Computed values

| formula | space group | system | functional | anharmonicity score at 300 K for classical nuclei from SCPH with an r²SCAN-corrected ML potential |
|---|---|---|---|---|
| Ag2TaNbO6 | P4/mmm | temperature: 300 | self-consistent phonons (a learned potential corrected by r2SCAN, on DFT's structure as the potential relaxed it when warm) | 0.53 |